With DFT-PBEsol, we obtain for AlCr₂As (P2₁, #4) ((100) biaxial strain, ε_∥ = +3%, ε_⊥ = 0) (remark: doubtful) a total magnetic moment per atom of 0.27 μB per atom.